Formula & Case & Theory & Remark & NQCC C_Q for ¹⁷O [MHz] & Quadrupole asymmetry parameter η \\
\hline
amorphous InGaZnO$_4$ quenched at 270 K/ps & O atom (bonded to 2 In and 2 Zn; to 2 In and 1 Zn without the defect; 2.80 Å from the defect) at interstitial H (charge -1; as a hydroxyl; nearest metals Zn at 2.6 Å, In at 2.6 Å, In at 2.7 Å, Ga at 3.0 Å and In at 3.4 Å) & r2SCAN & such values missed their lab check; a learned potential made the glass; metals trap two of the electrons, and in HSE06 such forms are almost never as stable as charge +1 & 4.26 & 0.83 \\